r2SCAN gives Al3Co5 in Cmmm, orthorhombic a spectral reflectance R(λ) at 450 nm of 46 %, a spectral reflectance R(λ) at 550 nm of 48 %, a spectral reflectance R(λ) at 633 nm of 59 % and a spectral reflectance R(λ) at 650 nm of 62 %.
r2SCAN gives SrIrPtAl5 in Imm2 an energy width ΔE of the hyperbolic window of 0.00 eV and a mean imaginary part of the interband dielectric function from 800 to 2500 nm of 33.